First-principles data

* amorphous SiO2 with 4.1 OH/nm², reaction O-[C4H12NSi]* + Hf(NEtMe)4 → O-Hf(NEtMe)3* + [C4H12NSi]NEtMe (Hf(NEtMe)4 = tetrakis(ethylmethylamido)hafnium) at a full inhibitor layer of bis(dimethylamino)dimethylsilane (bound by SiMe2(NMe2)2 + H* → SiC4H12N* + C2H7N; 2.1 per nm²), 1.45 nm² periodic slab model: HSE06-D3(BJ)//r2SCAN+rVV10 (remark: not checked against measurements; an unconfirmed saddle; one patch of a glass that a learned potential made; the slab has a lower form) transition-state energy referenced to the reactants at infinite separation 1.65 eV, Ea from the adsorbed state 2.51 eV